Zr2PbSi3 (space group #12) by PBE => calculated Eg 0.0 eV
TaNb3As2P2 (space group #8), +2.25% equibiaxial strain in (010), other strain components zero by PET-OMat-S (machine-learned potential) => strain energy per atom 19.62 meV per atom, mean biaxial stress (tension positive) 7.814 GPa
LiLaIn6 (space group #123), +3% [110] uniaxial strain, lateral dimensions fixed by MACE-MPA-0 (machine-learned potential) => strain energy per atom 4.028 meV per atom, uniaxial stress (tension positive) 1.625 GPa
TaMoN2 (space group #166) by PBE => lattice parameter a 3.148 Å, lattice parameter c 14.71 Å, ρ 12.03 g cm⁻³, mean nearest-neighbor separation 2.183 Å
Ge2Si5C5 (space group Cm), at 16 GPa by LDA => average volume per atom 11 Å³ per atom
In3Ga4As7 (space group #160) by PET-OMAD-S (machine-learned potential) => lowest zone-centre optic mode frequency (negative when imaginary) 26.50 cm^-1
MnCo2Au (space group #25) by PBE => N(E) within ~0.2 eV of EF 0.930 states/eV per atom, average electron speed at the Fermi level 2.300 10⁵ m/s, DOS spin polarization near EF -65.61 %, largest local spin magnetic moment μ_spin 3.456 Bohr magnetons
L12 NbCo3, -3% equibiaxial strain in (001), other strain components zero by PBE (remark: without LO-TO splitting) => highest optical phonon frequency at Γ 296 cm^-1
CaMnN2 (space group #194) by PBE => lattice parameter a 3.082 Å, lattice parameter c 10.62 Å, ρ 4.676 g cm⁻³, mean nearest-neighbor separation 2.147 Å, minimum first-shell coordination distance d_min of Mn 2.061 Å, first-shell Mn bond distance (max.) 2.061 Å
Hf3ZrO8 (space group P-4m2), +0.8% biaxial strain in the (110) plane by LDA => effective mass of electrons 0.88 m0
NbIr3 (space group Pm-3m) by MACE-MPA-0 (machine-learned potential) => speed of sound (longitudinal, polycrystalline) 5.939 km s⁻¹, aggregate shear-wave velocity VS 3.326 km s⁻¹, Debye temperature (elastic) 445.0 K
InScAl2Sb4 (space group #25) by revPBE => hole conductivity effective mass (directional harmonic mean) 0.327 m0
rock-salt ZrN (space group Fm-3m) by PBEsol (remark: without LO-TO splitting) => highest optical phonon frequency at Γ 501 cm^-1
LuHfNbAl (space group Pmm2) by PET-MAD-S 1.6 (machine-learned potential) => average volume per atom 21 Å³ per atom
GeSi2O6 (space group #21) by PBEsol+U => average volume per atom 15 Å³ per atom
ordered Cd3As1.5P0.5 (space group #166) by MACE-MPA-0 (machine-learned potential) => average volume per atom 26 Å³ per atom
Zr4CP4 (space group I4/mmm), +1.5% biaxial strain in the (001) plane, other dimensions held by SevenNet-0 (machine-learned potential) (remark: without LO-TO splitting) => highest optical phonon frequency at Γ 345 cm^-1
HfCoSi (space group #216) by PBEsol => N(E) within ~0.2 eV of EF 1.451 states/eV per atom, average electron speed at the Fermi level 1.712 10⁵ m/s, DOS spin polarization near EF -24.13 %, G_VRH 50.08 GPa, isotropic Young's modulus in the Voigt–Reuss–Hill (VRH) scheme 136.5 GPa, C11 265.4 GPa
Bi4NO4I (space group #12) by SevenNet-0 (machine-learned potential) => lowest zone-centre optic mode frequency (negative when imaginary) -208.0 cm^-1
InGaSeTe (space group #46), -2.4% (001) biaxial strain by r2SCAN => average volume per atom 29 Å³ per atom
In2Al2SbAs3 (space group R3m) by PBE (remark: doubtful: the gap is so narrow that the bands may be inverted) => hole conductivity effective mass (directional harmonic mean) 0.094 m0
La2NiAlO6 (space group #123) by PBEsol => average volume per atom 11 Å³ per atom
Sc2TaNbO8 (space group #3) by SevenNet-0 (machine-learned potential) => G_VRH 60.70 GPa, isotropic Young's modulus in the Voigt–Reuss–Hill (VRH) scheme 162.2 GPa, Poisson's ratio (Voigt–Reuss–Hill average) 0.336, speed of sound (longitudinal, polycrystalline) 6.597 km s⁻¹, aggregate shear-wave velocity VS 3.277 km s⁻¹, Debye temperature (elastic) 477.7 K
RuFe5Pt2 (space group #65), shear strain of +1.5% between the [100] and [010] directions by revPBE => net magnetization 1.8 μ_B/atom